Relaxed structures from a DFT study of In on Al's site near the interface of Al2O3 on As-terminated In0.5Ga0.5As(001)

They can include metastable forms and reference structures, such as a clean host or a free molecule. Learned potentials proposed many of the starting structures, and made any amorphous part.

A periodic cell (Al57As56Ga24H4In25O81, charge -2), relaxed in HSE06:
247
Lattice="11.849 0 0 0 11.7451 0 -0.5169 -0.4714 31.2563" pbc="T T T"
As 0.934 0.75 0.244
As 7.958 2.157 0.17
As 4.169 4.743 0.179
As 8.125 7.757 0.281
As 10.646 4.824 0.375
H 5.262 5.779 0.391
As 0.65 6.494 0.455
As 3.468 9.354 0.648
As 9.611 9.705 0.644
In 11.807 2.769 1.566
In 5.738 2.946 1.625
In 5.8 8.733 1.557
Ga 2.665 11.479 1.612
Ga 8.533 0.031 1.703
Ga 2.625 5.726 1.86
Ga 9.017 5.92 1.852
In 11.709 8.594 1.864
As 4.146 1.306 2.992
As 10.092 1.385 3.096
As 7.391 4.395 3.096
As 4.2 7.182 3.163
As 7.276 10.182 3.189
As 1.437 4.122 3.278
As 1.401 10.118 3.291
As 10.164 7.267 3.496
Ga 8.697 2.813 4.576
In 5.675 11.651 4.635
Ga 2.869 2.71 4.654
In 5.728 5.698 4.674
Ga 2.821 8.622 4.666
In 11.592 11.598 4.653
In 11.739 5.63 4.775
Ga 8.673 8.729 4.75
As 1.443 1.263 6.098
As 7.343 1.331 6.08
As 4.203 4.168 6.148
As 10.056 4.194 6.149
As 7.32 7.184 6.139
As 4.154 10.123 6.131
As 1.479 7.157 6.165
As 10.071 10.141 6.191
In 11.706 2.733 7.592
Ga 2.827 5.659 7.597
Ga 8.706 5.704 7.609
In 11.693 8.62 7.627
In 5.75 8.652 7.619
Ga 2.777 11.553 7.621
Ga 8.695 11.607 7.598
In 5.785 2.733 7.654
As 10.108 1.265 9.05
As 4.193 7.118 9.047
As 4.175 1.249 9.096
As 1.446 4.212 9.053
As 7.361 4.233 9.1
As 10.09 7.144 9.089
As 1.434 10.086 9.104
As 7.365 10.11 9.062
Ga 2.807 2.749 10.544
Ga 8.759 2.73 10.518
Ga 2.839 8.572 10.521
In -0.163 5.643 10.559
In 5.736 5.67 10.596
Ga 8.717 8.635 10.564
In 5.781 11.522 10.586
In 11.666 11.549 10.584
As 1.425 1.309 11.998
As 7.409 1.271 11.989
As 10.131 4.117 12.01
As 1.485 7.097 11.966
As 7.332 7.157 12.02
As 4.236 9.977 12.002
As 4.181 4.155 12.067
As 10.081 10.083 12.057
Ga 2.852 11.527 13.333
Ga 8.701 5.599 13.384
In -0.081 8.588 13.423
In 5.827 2.667 13.531
Ga 2.781 5.632 13.523
Ga 8.727 -0.149 13.558
In -0.141 2.706 13.613
In 5.796 8.57 13.646
As 10.141 7.024 14.716
As 1.458 10.177 14.788
As 4.186 1.149 14.858
As 7.388 4.2 14.958
As 4.125 7.045 15.038
As 7.382 10.154 15.043
As 10.139 1.236 15.123
As 1.421 4.217 15.085
Ga 8.971 8.601 16.191
Ga 2.789 8.743 16.289
Ga 2.806 2.562 16.389
Ga 8.769 2.815 16.52
In 11.491 5.63 16.479
In 5.761 5.566 16.561
In -0.057 11.446 16.578
In 5.528 11.397 16.586
As 0.718 7.841 17.436
As 7.677 7.052 17.543
H 8.383 0.235 17.81
As 2.05 0.702 17.759
As 7.293 1.289 17.829
As 4.557 3.499 17.794
As 10.701 9.4 17.829
As 3.935 9.904 18.113
As 9.994 4.352 18.199
In 5.888 8.326 18.809
H 1.097 7.619 18.885
Al 2.994 4.035 19.46
O 9.613 -0.295 19.741
Al 8.478 5.914 19.73
Al -0.164 3.717 19.842
O 1.378 4.704 19.77
O 6.751 5.639 19.847
O 6.799 9.881 19.948
O -0.002 1.932 20.017
Al 1.585 1.078 20.106
Al 7.469 1.753 20.276
O 9.272 7.353 20.302
O 4.551 0.46 20.364
Al 10.398 1.002 20.501
O 9.157 2.292 20.529
Al 8.293 10.647 20.48
O 3.777 5.22 20.597
O 2.733 2.554 20.69
Al 4.511 2.08 20.759
O 6.12 2.824 20.754
Al 5.661 10.975 20.766
Al 5.45 5.889 20.895
O 7.2 0.21 21.134
Al 2.095 5.899 21.073
O 5.229 7.603 21.051
O 1.183 -0.108 21.305
O 8.751 4.942 21.44
O 2.539 7.589 21.449
O 11.162 3.871 21.57
Al 9.861 8.212 21.627
O 0.352 6.43 21.659
Al 9.347 3.371 21.945
O -0.332 8.95 21.897
O 9.064 9.828 21.858
Al 4.045 8.414 22.033
O 4.708 10.137 22.075
O 10.527 0.675 22.274
Al 1.029 7.899 22.431
Al 0.614 10.447 22.388
O 4.415 2.749 22.515
Al 6.198 3.425 22.478
O 1.961 4.805 22.522
O 6.253 5.239 22.475
O 7.803 2.61 22.647
Al 0.166 4.999 22.622
Al 2.691 3.235 22.689
Al 8.006 5.835 22.729
O 9.11 7.218 22.988
O 1.91 9.464 23.062
Al 9.69 10.782 23.206
Al 11.416 1.843 23.281
O 1.235 2.441 23.274
O 10.118 3 23.623
Al 4.763 11.067 23.622
O 5.887 0.832 23.782
O 4.028 7.816 23.761
O 11.357 10.707 23.862
O 8.47 0.006 24.026
Al 7.508 1.488 23.965
O 3.534 0.608 24.147
O 1.164 7.394 24.148
O 6.108 3.299 24.335
O 8.371 4.899 24.264
O 11.43 5.205 24.316
Al 4.637 2.061 24.415
O 6.083 10.073 24.407
O 8.958 9.391 24.543
O 3.165 3.342 24.605
O 6.979 6.912 24.555
Al 2.527 8.656 24.585
Al 8.689 7.658 24.662
Al 9.947 4.297 24.828
Al 5.251 7.233 24.867
O 3.722 10.057 24.888
O -0.028 1.421 24.972
Al 6.66 4.934 24.97
Al 7.679 10.458 24.974
Al 1.516 2.429 25.175
O 4.96 5.534 25.28
Al 0.751 6.156 25.344
Al -0.159 -0.249 25.39
Al 2.995 -0.212 25.685
O 7.912 1.75 25.744
Al 3.504 4.652 25.795
O 2.399 5.955 25.976
O 9.56 7.015 25.99
Al 5.272 9.924 26.018
O 1.331 10.807 25.961
O 4.918 2.097 26.249
O 0.967 3.708 26.229
O 2.43 1.366 26.303
O 2.193 8.501 26.345
O 9.858 3.511 26.405
O 5.222 8.18 26.37
O 10.316 0.111 26.488
Al 9.517 1.734 26.559
Al 6.561 2.542 26.592
O 6.846 4.3 26.636
O 7.073 10.294 26.616
O 4.387 11.199 26.903
O 0.261 6.76 26.968
Al 10.551 7.625 27.26
O 11.123 9.318 27.287
Al 1.114 9.621 27.36
Al 3.502 2.099 27.516
O 3.438 3.912 27.459
Al 2.126 7.049 27.485
Al 1.115 3.704 27.961
Al 10.611 10.901 27.992
Al 5.176 7.701 28.088
Al 9.679 3.788 28.241
O 9.367 2.011 28.331
O 6.89 2.144 28.282
Al 6.753 4.954 28.259
O 3.808 6.603 28.279
Al 7.671 10.095 28.27
O 6.575 6.681 28.444
O 8.392 8.55 28.422
O 0.449 11.186 28.402
O 1.833 2.182 28.64
O 11.34 4.174 28.635
O 8.451 4.988 28.725
O 1.675 5.343 28.711
O 1.765 8.525 28.682
O 9.028 11.201 28.703
Al 4.739 11.309 28.654
O 4.701 9.243 28.829
O 4.45 1.421 28.894
O 10.314 6.835 28.857
Al 3.604 4.952 28.958
O 6.535 11.277 28.999
Al 7.972 0.918 29.105
O 5.426 4.192 29.14
Al 8.421 6.927 29.103
O 2.977 11.117 29.227
Al -0.09 5.803 29.272
Al 1.542 0.523 29.359
Al 5.702 2.454 29.587
Al 3.051 9.352 29.605
H 9.504 9.429 30.466

A periodic cell (Al58As56Ga24H4In24O81), relaxed in r2SCAN:
247
Lattice="11.849 0 0 0 11.7451 0 -0.5169 -0.4714 31.2563" pbc="T T T"
As 0.926 0.739 0.227
As 7.981 2.153 0.152
As 4.172 4.728 0.161
As 8.115 7.798 0.237
As 10.63 4.808 0.311
As 0.647 6.492 0.314
H 5.269 5.756 0.397
As 9.628 9.733 0.622
As 3.472 9.367 0.656
In 11.786 2.768 1.543
In 5.735 2.928 1.626
In 5.787 8.733 1.583
Ga 2.635 11.469 1.626
Ga 8.538 0.025 1.714
Ga 2.58 5.731 1.798
Ga 9.025 5.914 1.802
In 11.731 8.545 1.806
As 4.116 1.299 2.994
As 10.082 1.386 3.103
As 7.39 4.398 3.08
As 4.163 7.159 3.154
As 7.275 10.177 3.205
As 1.422 4.125 3.255
As 1.368 10.094 3.286
As 10.143 7.269 3.463
Ga 2.84 2.711 4.644
Ga 8.677 2.813 4.568
In 5.647 11.641 4.633
In 11.707 5.621 4.749
In 5.7 5.678 4.66
Ga 2.793 8.606 4.656
In 11.566 11.577 4.653
Ga 8.658 8.708 4.751
As 1.422 1.251 6.102
As 7.322 1.325 6.078
As 7.291 7.166 6.146
As 4.115 10.113 6.132
As 4.171 4.158 6.156
As 10.028 4.191 6.152
As 1.449 7.143 6.16
As 10.039 10.127 6.203
In 11.671 2.715 7.584
Ga 2.79 5.649 7.588
Ga 8.673 5.686 7.612
In 5.706 8.639 7.613
In 11.661 8.597 7.625
Ga 2.747 11.538 7.627
Ga 8.659 11.598 7.594
In 5.758 2.717 7.651
As 4.144 1.241 9.114
As 10.063 1.256 9.063
As 1.411 4.202 9.055
As 7.338 4.206 9.123
As 4.138 7.109 9.06
As 10.046 7.131 9.107
As 1.405 10.056 9.123
As 7.32 10.105 9.067
Ga 8.727 2.704 10.548
Ga 2.776 2.753 10.532
Ga 2.78 8.533 10.55
In 11.639 5.614 10.56
In 5.705 5.668 10.579
Ga 8.657 8.624 10.551
In 5.749 11.516 10.603
In 11.619 11.522 10.57
As 1.385 1.304 11.969
As 1.413 7.052 12.031
As 7.293 7.145 12.039
As 4.195 9.95 12.015
As 7.383 1.247 12.056
As 10.076 4.115 12.058
As 4.136 4.181 12.077
As 10.009 10.069 12.056
Ga 2.792 11.515 13.274
Ga 8.646 5.605 13.42
In 11.609 8.516 13.427
In 5.817 2.744 13.515
Ga 8.7 -0.203 13.609
In -0.162 2.684 13.596
Ga 2.743 5.604 13.578
In 5.746 8.541 13.657
As 1.352 10.15 14.678
As 4.211 1.111 14.756
As 10.031 6.984 14.859
As 7.331 4.258 15.041
As 10.116 1.246 15.149
As 4.04 7.086 15.114
As 7.386 10.037 15.121
As 1.439 4.091 15.153
Ga 2.672 8.854 16.254
Ga 2.889 2.373 16.357
Ga 8.865 8.48 16.444
Ga 8.751 2.843 16.532
In 11.542 5.587 16.487
In -0.177 11.288 16.484
In 5.59 11.434 16.484
In 5.599 5.55 16.619
As 0.711 7.824 17.477
H 8.393 0.258 17.792
As 2.03 0.449 17.826
As 7.3 1.307 17.82
As 4.509 3.416 17.848
As 7.269 7.107 17.893
As 10.678 9.358 17.953
As 3.687 10.321 17.965
As 10.003 4.366 18.199
H 1.146 7.614 18.913
Al 2.989 4.097 19.472
O 9.616 -0.264 19.709
O 1.364 4.732 19.795
Al 8.668 6.002 19.784
O 0.061 1.925 19.94
Al -0.182 3.732 19.863
Al 6.41 8.09 19.918
O 6.798 9.779 20.109
Al 1.657 1.087 20.162
O 9.624 7.382 20.161
O 4.567 0.52 20.266
Al 7.5 1.792 20.253
Al 10.433 1.021 20.472
O 9.189 2.297 20.523
O 3.813 5.315 20.541
Al 8.328 10.682 20.499
Al 4.528 2.155 20.645
O 2.735 2.587 20.622
O 6.156 2.894 20.7
Al 5.628 11.032 20.766
O 7.06 6.664 20.853
O 4.946 7.813 20.974
O 7.187 0.22 21.06
Al 2.033 5.928 21.072
Al 5.296 6.075 21.191
O 8.667 4.894 21.322
O 1.302 -0.043 21.414
O 2.406 7.613 21.389
O 11.137 3.85 21.577
Al 9.981 8.212 21.586
O 0.329 6.296 21.828
O 9.131 9.818 21.809
O -0.242 8.956 21.872
Al 9.342 3.386 21.959
Al 3.733 8.637 22.075
O 4.646 10.249 22.056
O 10.595 0.675 22.236
Al 0.709 10.432 22.396
O 4.419 2.721 22.462
Al 6.176 3.37 22.473
O 6.095 5.167 22.525
Al 7.881 5.96 22.516
Al 0.971 7.815 22.491
O 7.798 2.582 22.612
O 2.189 4.935 22.55
Al 2.761 3.318 22.763
Al 0.334 4.762 22.755
O 9.151 7.216 22.866
O 2.075 9.435 22.982
Al 11.444 1.888 23.227
O 1.08 2.885 23.2
Al 9.745 10.733 23.203
Al 4.776 11.098 23.632
O 10.106 2.977 23.666
O 3.99 7.819 23.718
O 5.914 0.825 23.768
O 11.414 10.625 23.835
O 8.507 -0.01 23.97
Al 7.549 1.478 23.963
O 8.352 4.947 24.129
O 3.535 0.631 24.167
O 6.112 3.272 24.32
O 1.063 7.551 24.253
O 6.104 10.054 24.345
O -0.381 5.19 24.384
O 6.977 6.966 24.399
Al 4.675 2.041 24.453
O 9.002 9.371 24.465
O 3.176 3.314 24.622
Al 8.742 7.62 24.553
Al 2.537 8.68 24.646
O 0.288 1.274 24.731
Al 9.913 4.358 24.818
Al 5.259 7.266 24.806
Al 6.658 4.933 24.887
O 3.76 10.063 24.884
Al 7.709 10.427 24.899
O 4.952 5.562 25.221
Al -0.064 -0.294 25.338
Al 1.576 2.413 25.253
Al 0.631 6.276 25.43
Al 3.043 -0.218 25.726
O 7.939 1.745 25.73
Al 3.498 4.697 25.789
O 9.66 7.023 25.887
O 1.404 10.733 25.928
O 2.301 5.926 25.96
Al 5.332 9.924 25.995
O 4.966 2.069 26.257
O 0.926 3.581 26.318
O 5.263 8.182 26.327
O 10.459 0.247 26.425
O 2.481 1.336 26.375
O 9.821 3.571 26.404
O 2.268 8.464 26.399
O 7.134 10.28 26.547
Al 9.53 1.795 26.568
Al 6.598 2.558 26.593
O 6.854 4.331 26.577
O 4.456 11.183 26.901
O 0.216 6.793 27.145
O 11.149 9.396 27.241
Al 10.334 7.789 27.323
O 3.507 3.918 27.422
Al 1.155 9.601 27.386
Al 2.169 7.019 27.53
Al 3.562 2.108 27.556
Al 10.711 11.008 27.946
Al 1.123 3.677 28.031
Al 5.198 7.715 28.055
Al 6.77 4.989 28.208
O 3.865 6.585 28.232
O 8.578 8.509 28.18
Al 7.783 10.079 28.178
O 9.428 2.024 28.342
O 6.952 2.155 28.27
Al 9.701 3.816 28.28
O 6.623 6.731 28.397
O 0.551 11.216 28.371
O 11.361 4.234 28.626
O 9.102 11.213 28.615
O 1.919 2.205 28.71
O 8.449 5.004 28.709
O 1.748 5.345 28.669
O 1.796 8.519 28.721
Al 4.811 11.295 28.66
O 4.735 9.24 28.821
O 4.536 1.414 28.9
Al 3.656 4.939 28.945
O 10.262 6.865 28.873
O 6.626 11.227 28.948
Al -0.048 5.94 29.025
Al 8.019 0.907 29.099
O 5.471 4.208 29.111
Al 8.427 6.93 29.107
O 3.046 11.125 29.24
Al 1.617 0.53 29.394
Al 5.772 2.474 29.598
Al 3.093 9.36 29.627
H 9.51 9.496 30.443

A periodic cell (Al115As112Ga48H8In49O162), relaxed in HSE06:
494
Lattice="11.849 11.7451 0 -11.849 11.7451 0 -0.5169 -0.4714 31.2563" pbc="T T T"
As 7.951 13.879 0.145
As 4.153 4.759 0.23
As 0.9 12.443 0.207
As 4.173 16.47 0.182
As -3.724 7.744 0.281
As -10.939 12.496 0.281
As -3.874 13.846 0.273
As -1.216 16.54 0.326
As 0.638 18.233 0.32
As -3.753 19.525 0.29
As -1.223 4.846 0.399
H 5.254 5.786 0.444
H 5.257 17.519 0.383
As 0.644 6.508 0.514
As 3.437 9.345 0.607
As 9.617 9.709 0.642
As -8.398 9.368 0.714
As -2.246 9.697 0.659
In -0.055 14.489 1.527
In -0.071 2.781 1.582
In -6.057 8.713 1.57
In 5.76 8.753 1.55
Ga 2.647 11.471 1.589
In 5.744 14.691 1.608
Ga -9.209 11.492 1.664
Ga 8.525 11.778 1.698
In -6.129 14.687 1.669
Ga -3.315 11.749 1.764
Ga 2.574 17.479 1.802
Ga -2.828 17.643 1.826
In -0.115 20.287 1.811
Ga 2.613 5.737 1.913
Ga -2.853 5.924 1.884
In -0.159 8.614 1.898
As -7.725 13.063 3.028
As 4.13 13.063 2.968
As -4.479 4.391 3.107
As -1.75 13.129 3.112
As 10.064 13.142 3.107
As -4.465 16.141 3.103
As 4.163 18.91 3.147
As 4.183 7.207 3.186
As -4.594 10.163 3.214
As 7.252 10.188 3.181
As 1.418 15.859 3.239
As 1.417 4.119 3.302
As 1.398 10.13 3.3
As 1.359 21.841 3.294
As -1.71 7.284 3.521
As -1.697 19.015 3.465
In -6.191 11.649 4.641
In 11.563 11.593 4.641
In 5.648 11.666 4.612
Ga 2.851 14.465 4.638
Ga -3.157 14.556 4.582
Ga 8.674 14.567 4.591
In 5.717 5.709 4.67
Ga 2.796 8.636 4.688
Ga 8.654 8.726 4.731
In -0.26 11.603 4.664
Ga -9.002 14.46 4.687
In -0.13 17.366 4.732
In 5.696 17.447 4.665
Ga 2.796 20.355 4.659
In -0.135 5.639 4.774
Ga -3.203 8.736 4.782
As -7.718 10.121 6.128
As 4.129 10.157 6.132
As -10.43 12.992 6.107
As 1.434 13.017 6.106
As -4.519 13.072 6.083
As 7.311 13.079 6.079
As 4.175 15.926 6.149
As -1.806 15.955 6.146
As -4.545 18.933 6.143
As -1.82 4.217 6.161
As 4.188 4.192 6.158
As -4.571 7.188 6.155
As 1.451 7.164 6.175
As 10.039 10.15 6.187
As -1.798 10.163 6.207
As 1.451 18.885 6.154
In -0.165 2.742 7.568
Ga -3.176 5.725 7.615
Ga 2.803 5.677 7.599
In -0.181 8.635 7.62
In -6.131 8.667 7.631
In 5.719 8.671 7.589
Ga -9.083 11.544 7.62
Ga -3.171 11.624 7.617
Ga 2.761 11.573 7.639
Ga 8.666 11.62 7.59
In -6.074 14.489 7.636
In -0.164 14.486 7.576
In 5.76 14.492 7.641
Ga 2.795 17.407 7.599
Ga -3.16 17.453 7.607
In -0.182 20.362 7.59
As 1.419 4.22 9.046
As 4.155 7.157 9.044
As 7.325 10.125 9.048
As 10.076 13.04 9.041
As -4.516 4.244 9.104
As -1.794 7.174 9.095
As -10.431 10.062 9.092
As -4.507 10.125 9.087
As 1.409 10.091 9.115
As -7.682 13.004 9.088
As -1.762 13.04 9.07
As 4.151 13.032 9.114
As -4.5 15.974 9.107
As 1.414 15.958 9.063
As -1.784 18.907 9.083
As 4.149 18.876 9.064
Ga -3.109 2.763 10.516
In -0.203 5.655 10.525
In 5.719 5.706 10.541
Ga 2.795 8.579 10.538
Ga 8.672 8.653 10.522
Ga -9.051 14.508 10.507
Ga -3.107 14.491 10.546
In -0.208 17.388 10.537
Ga 2.779 20.297 10.545
In -0.192 23.303 10.509
Ga -3.148 8.663 10.581
In -6.078 11.56 10.593
In -0.196 11.57 10.573
In 5.764 11.553 10.567
Ga 2.776 14.519 10.56
In 5.709 17.433 10.582
As -10.455 13.075 11.947
As -1.736 4.149 12.031
As 4.161 4.198 12.022
As 1.413 7.087 11.984
As -4.527 7.156 12.025
As -7.635 9.978 11.986
As 4.197 10.024 11.985
As 10.05 10.119 11.981
As 1.39 13.078 12.014
As 7.39 13.059 11.987
As 1.396 18.823 12.019
As -4.548 18.923 12.001
As -1.768 10.113 12.082
As -4.448 13.036 12.053
As -1.758 15.904 12.052
As 4.14 15.953 12.086
Ga -9.047 11.535 13.237
Ga 2.824 11.555 13.328
Ga -3.16 5.627 13.411
Ga -3.201 17.392 13.397
In -0.275 20.288 13.387
Ga 2.729 5.598 13.486
In -0.116 8.599 13.463
Ga 8.774 11.652 13.48
In 5.805 14.473 13.507
In -6.002 14.561 13.497
In -0.131 2.727 13.583
In -6.079 8.566 13.605
In 5.758 8.612 13.579
Ga -3.094 11.611 13.599
In -0.173 14.476 13.616
Ga 2.703 17.363 13.566
As -10.507 10.162 14.634
As -7.61 12.893 14.698
As -1.731 7.02 14.81
As 1.456 10.195 14.803
As 4.162 12.955 14.834
As 4.026 7.093 14.924
As 7.404 10.229 14.899
As -1.898 18.828 14.855
As -4.47 4.229 14.985
As -4.403 10.05 15.039
As 4.073 18.832 15.037
As -1.683 1.274 15.127
As 1.465 4.121 15.137
As -4.518 16.09 15.064
As -1.714 13.035 15.191
As 1.39 15.907 15.172
Ga -9.207 8.788 16.136
Ga 8.74 8.702 16.3
Ga 2.863 8.825 16.294
In -6.14 11.511 16.345
Ga -8.866 14.175 16.325
Ga -2.876 8.547 16.36
In 5.672 11.536 16.42
Ga -3.046 2.868 16.531
In -0.244 5.668 16.492
In 5.543 5.696 16.53
Ga 2.779 14.178 16.489
Ga -3.139 14.629 16.54
In 5.608 17.246 16.501
In -0.371 17.427 16.451
In -0.134 23.05 16.469
In -0.046 11.448 16.6
As 0.668 19.631 17.433
As 0.789 7.912 17.494
As 6.577 7.93 17.533
As -4.497 7.061 17.693
As -8.02 10.252 17.732
H -3.42 12.02 17.811
As -9.719 12.138 17.789
H 8.433 12.055 17.85
As 2.141 12.214 17.833
As -4.539 13.042 17.831
As 7.339 13.11 17.834
As 4.515 15.237 17.837
As -7.23 15.251 17.761
As -1.121 9.422 17.92
As 4.694 9.565 17.864
As -1.236 21.13 17.896
As -1.814 4.421 18.178
As -1.881 16.261 18.278
H 1.132 7.631 18.941
H 1.113 19.421 18.863
In -6.147 8.477 19.089
Al 3.043 4.014 19.411
Al 3.012 15.821 19.533
O 1.443 4.703 19.74
Al -3.255 6.029 19.739
Al -0.11 3.724 19.826
O 9.718 11.436 19.768
O -2.258 11.548 19.834
O 1.384 16.51 19.814
O 0.092 1.915 19.851
Al 6.957 7.846 19.93
O -0.029 13.785 19.854
Al -0.17 15.563 19.912
O -4.938 17.633 19.87
O -2.23 7.349 20.126
O -5.072 9.948 20.086
Al -10.177 12.795 20.091
Al 1.501 12.843 20.082
Al -3.197 17.412 20.074
O 6.974 9.636 20.167
O 4.549 12.126 20.349
O -7.234 12.214 20.322
Al -4.398 13.518 20.26
Al 7.474 13.548 20.297
O -2.789 14.207 20.438
O -3.059 19.216 20.439
Al -1.366 1.033 20.474
O -2.646 2.273 20.498
O 3.863 5.205 20.537
Al 8.37 10.69 20.507
Al -1.483 12.927 20.463
O -9.058 14.241 20.459
Al -3.536 10.714 20.593
Al 5.67 10.858 20.631
O 2.715 14.289 20.613
O -4.803 6.358 20.685
O 6.055 14.57 20.719
O 3.782 17.028 20.671
Al 4.458 13.748 20.752
Al -7.341 13.822 20.78
O -5.724 14.602 20.789
Al 5.517 5.759 20.922
Al -6.163 11.056 20.944
Al 2.178 5.894 21.036
O -6.945 7.792 21.042
O 7.171 11.925 20.957
Al -6.5 6.096 21.129
O 5.501 7.53 21.109
Al 2.018 17.643 21.133
O -4.627 12.022 21.238
O -3.003 4.861 21.288
O -10.6 11.642 21.291
O 0.964 11.71 21.308
O 2.678 7.579 21.416
O 2.372 19.33 21.46
O -0.571 3.777 21.587
O 0.461 6.414 21.607
Al -1.93 8.16 21.559
O -0.665 15.624 21.639
O -3.076 16.656 21.699
Al -2.015 20.012 21.687
O 0.206 18.16 21.756
Al -2.474 3.34 21.94
O -0.318 8.896 21.932
O -2.774 9.754 21.876
O 9.118 9.894 21.897
O -0.337 20.732 21.869
Al 4.198 8.354 22.011
O 4.77 10.071 22.015
Al -8.112 8.586 22.143
Al -2.441 14.937 22.085
O -7.213 10.229 22.161
O -1.455 13.027 22.214
O -1.237 0.793 22.268
Al -3.982 5.86 22.333
Al 1.118 7.895 22.396
Al 0.557 10.438 22.38
Al -11.182 10.464 22.369
O 2.067 4.824 22.502
O 7.773 14.347 22.536
O -7.467 14.452 22.512
O 4.359 14.464 22.504
Al 6.118 15.119 22.46
O -5.583 16.898 22.462
Al 0.918 19.624 22.482
Al 0.252 4.991 22.591
O -5.754 5.174 22.569
Al -5.622 15.089 22.551
O 1.916 16.597 22.599
O -2.846 7.194 22.829
O -4.02 14.264 22.781
Al 2.696 15.051 22.82
Al 0.094 16.751 22.777
Al 2.776 3.324 22.946
O -9.849 9.451 22.991
O 1.887 9.484 23.045
Al -3.889 17.653 22.972
O -2.55 18.943 23.022
Al 9.759 10.881 23.218
Al -0.424 1.994 23.311
O 1.253 14.225 23.341
O 1.283 2.527 23.378
Al -0.43 13.751 23.374
Al -2.298 10.314 23.458
O -1.781 3.102 23.644
Al 4.803 11.056 23.56
O 4.127 7.775 23.717
Al -7.128 11.048 23.743
O 5.899 12.586 23.7
O -7.948 7.823 23.808
O -0.627 10.777 23.782
O -5.965 12.511 23.837
O -1.687 14.938 23.794
O -0.407 22.514 23.828
O 8.495 11.847 23.963
Al -4.294 13.031 24.013
Al 7.49 13.317 23.953
O -3.528 5.066 24.12
O 1.286 7.342 24.088
O -3.432 11.492 24.109
O 3.554 12.313 24.122
O 7.103 7.156 24.226
O -8.328 12.356 24.244
O 1.008 19.299 24.238
O -0.349 5.209 24.259
O 6.146 14.986 24.311
O 6.142 10.111 24.36
Al 4.639 13.761 24.43
O -5.813 14.982 24.361
Al 2.589 8.632 24.547
O 9.067 9.524 24.514
O -5.859 9.987 24.503
Al -7.184 13.74 24.531
O -3.561 16.692 24.492
O -0.44 17.054 24.486
Al -3.247 7.312 24.584
O -2.99 9.116 24.638
O 3.181 15.065 24.64
Al -3.04 19.545 24.627
O 3.261 3.374 24.712
O -5.018 6.916 24.652
Al -9.403 8.688 24.668
Al -1.954 4.501 24.829
Al 5.418 7.256 24.788
O 3.778 10.017 24.826
Al -5.27 4.975 24.863
Al -6.739 7.212 24.933
Al 7.727 10.545 24.926
O -0.056 1.487 24.997
O -8.206 10.058 24.97
O -0.03 13.163 25.001
Al -1.922 16.148 25.03
Al -4.259 10.234 25.096
Al 1.533 14.122 25.231
Al -5.192 16.415 25.15
O 4.835 17.238 25.244
Al 1.496 2.455 25.275
O 5.135 5.574 25.332
Al 0.848 6.11 25.295
Al -11.999 11.544 25.388
Al -0.186 11.491 25.358
Al 0.626 18.099 25.501
Al 3.013 11.469 25.649
O 7.922 13.525 25.719
Al -8.887 11.547 25.786
O -3.927 13.393 25.793
Al 3.378 16.403 25.836
Al 3.643 4.693 25.884
O -2.205 6.729 25.861
O 1.312 10.757 25.86
O 2.493 5.947 25.954
Al 5.337 9.915 25.97
O -10.546 10.814 25.993
O 2.288 17.739 26.024
O -2.23 18.862 25.973
Al -6.67 9.87 26.128
O 4.942 13.798 26.237
O 0.98 3.756 26.286
O 5.344 8.164 26.317
O 2.253 8.49 26.305
O 2.461 13.035 26.302
O -6.902 13.739 26.336
O 1.019 15.386 26.288
O -2.01 3.594 26.369
O -6.779 8.138 26.44
O -9.431 13.139 26.376
O 2.09 20.232 26.41
Al -2.309 1.799 26.5
O -1.542 11.816 26.49
O 10.317 11.892 26.47
O -2.044 15.245 26.538
O -5.033 4.344 26.563
O 7.147 10.294 26.562
Al -2.32 13.454 26.65
Al 6.566 14.322 26.565
O -4.863 10.181 26.718
Al -5.262 14.089 26.76
O -5.048 15.855 26.785
O 0.323 6.748 26.869
O 4.416 11.148 26.86
O -7.507 11.179 26.99
Al -1.273 7.503 27.162
O -0.743 9.235 27.186
O 0.174 18.524 27.231
Al 1.109 9.57 27.291
Al -1.574 19.55 27.436
O -0.756 21.131 27.374
Al 1.074 21.381 27.441
O 3.533 3.914 27.503
Al 2.144 7.036 27.46
Al 3.519 13.805 27.513
O 3.453 15.622 27.466
Al -8.339 13.846 27.609
Al 2.13 18.799 27.593
Al 1.098 3.713 28.02
Al 5.191 7.673 28.038
Al -1.243 10.8 27.96
Al 10.639 11.008 28.012
Al 1.125 15.4 28.018
Al -2.17 3.808 28.212
Al -5.112 4.962 28.21
Al -6.697 7.683 28.163
Al 7.736 10.077 28.213
O -2.462 2.023 28.278
O 3.833 6.57 28.254
O 8.511 8.494 28.269
Al -4.182 10.014 28.346
O 0.454 11.096 28.343
O 6.907 13.904 28.25
O 3.795 18.332 28.34
O 6.589 6.647 28.427
O -3.407 8.482 28.379
O -11.371 11.251 28.423
O -2.454 13.685 28.429
O -4.932 13.769 28.429
Al -2.17 15.477 28.415
Al -5.109 16.639 28.359
O -5.284 6.682 28.456
O 1.767 8.487 28.631
Al 4.76 11.27 28.617
O 1.846 13.865 28.643
O -0.495 15.925 28.64
O 1.87 2.217 28.701
O -0.516 4.153 28.682
O -3.414 4.987 28.695
O 1.676 5.34 28.733
O -2.808 11.119 28.714
O 9.045 11.204 28.706
Al -7.102 11.283 28.746
O 1.714 17.047 28.708
O -1.498 6.776 28.793
O 4.71 9.203 28.785
O -3.428 16.681 28.809
O 1.767 20.295 28.752
O -7.162 9.236 28.89
O 6.563 11.227 28.94
O 4.483 13.125 28.873
O -1.648 18.561 28.927
Al 3.603 4.949 29.017
O -7.383 13.145 28.97
Al 3.611 16.658 28.973
Al -0.085 17.639 29.027
Al -3.404 6.884 29.107
O -5.299 11.2 29.094
Al 7.976 12.666 29.066
O 5.435 15.924 29.116
O 2.987 11.08 29.173
Al -3.834 12.566 29.232
Al -3.474 18.635 29.161
O -8.867 11.128 29.314
Al 1.535 12.197 29.326
O -6.408 15.888 29.258
Al -0.094 5.772 29.36
Al -10.287 12.294 29.436
Al 3.054 9.319 29.557
Al 5.715 14.187 29.564
Al -8.808 9.366 29.687
Al -6.134 14.151 29.715
H -2.341 9.439 30.488
H 9.478 9.453 30.457
